DFT results

HCOOH on amorphous HfO2 (6.7 F per nm²), coverage 0.84 per nm², reacted: split into CHO2 (on Hf) and H (on O), 1 O-H bond opened by r²SCAN+rVV10 (remark: not checked against measurements; one small patch, and a learned potential made the glass; the surface is metastable, as it has a lower form; other products may be lower) => reactive adsorption energy from the gas (negative if exothermic) -1.82 eV